First-principles data

tetragonal Rb2MnCl5Br in I4mm
functional: PBEsol
remark: without LO-TO splitting
highest phonon wavenumber at q = 0 (without LO–TO splitting): 340 cm-1

hexagonal Mg5Zn in P-62m
functional: LAK
electronic density of states near the Fermi level (within about 0.2 eV): 0.311 states/eV per atom

LaBrClI in Pm, +1.12% shear strain between [100] and [010]
functional: r2SCAN
minimum optical phonon frequency ω_min at the Γ point (imaginary modes negative): 60.07 cm-1

monoclinic Mg2NiN2 in C2/m, +3% (001) biaxial strain
functional: HSE06
mean atomic volume: 12.7 A^3/atom

trigonal TiMo3S4Te4 in P3m1
functional: LDA
electronic density of states near the Fermi level (within about 0.4 eV): 0.321 states/eV per atom

trigonal La2Zn3 in P-3m1
functional: PBEsol
remark: without LO-TO splitting
highest phonon wavenumber at q = 0 (without LO–TO splitting): 186 cm-1

tetragonal SrMg5N2Sb2 in I4/mmm
functional: HSE06
mean atomic volume: 18.2 A^3/atom

Nb2AlC in R3m
functional: HSE06
electronic density of states near the Fermi level (within about 0.2 eV): 0.317 states/eV per atom
avg. Fermi velocity vF: 6.032 10⁵ m/s